1. aqueous reaction H3PO4 + Hf(NH2)3(NHHf(NH2)3) → Hf(NH2)4 + P(O)(OH)2(OHf(NH2)3), 1 mol dm⁻³ in pure water, undissociated forms, no explicit solvent: r²SCAN-D4/SMD//B3LYP-D4 (remark: checked against only a few measurements) reaction Gibbs energy Δ_rG at 25 °C -144.6 kJ mol⁻¹
2. transformation of Si(OH)3(OHf(OH)3) into Si(OH)4 and HfF(OH)3 by reaction with HF under aqueous conditions, 1 mol dm⁻³ in pure water, undissociated forms, no explicit solvent: ωB97M-V/C-PCM//B3LYP-D4 (remark: checked against only a few measurements) reaction Gibbs energy Δ_rG at 25 °C -32.9 kJ mol⁻¹
3. transformation of H2O2 plus SiF2(OH)(SiH3) into H2O plus SiF2(OH)(OSiH3) under aqueous conditions, 1 mol dm⁻³ in pure water, undissociated forms, no explicit solvent: PBE0-D3(BJ)/SMD//B3LYP-D4 (remark: checked against only a few measurements) reaction Gibbs energy Δ_rG at 25 °C -514.2 kJ mol⁻¹
4. transformation of H2O plus SiH(SiH3)2(OSiH3) into SiH(OH)(SiH3)(OSiH3) plus SiH4 under aqueous conditions, 1 mol dm⁻³ in pure water, undissociated forms, no explicit solvent: r²SCAN-D4/SMD//B3LYP-D4 (remark: checked against only a few measurements) reaction Gibbs energy Δ_rG at 25 °C -102.6 kJ mol⁻¹